Computed values

hexagonal Mg₂Tl intermetallic [P6̄2m], (101̄0) surface, 14.1 Å thick film by CHGNet 0.3.0 (machine-learned potential) => surface energy 0.25 J/m²